Computed values

At the rSCAN level, Br$_{4}$CaCsRb (space group I4mm) shows an E$_{form}$ of -2.23 eV per atom.
According to r2SCAN+SOC, Nb3MoCN2 (space group No. 44) has a calculated band gap E$_{g}$ of 0.00 eV.